## WZ GaAs
HSE results
ε<sub>inf</sub>: 10.51
minimum optical phonon frequency at q = 0: 61 cm^-1
ω<sub>max</sub>(Γ) with LO–TO splitting: 291 cm^-1
experimental value: GaAs (F-43m): electronic permittivity = 11.1 (square of high-frequency refractive index)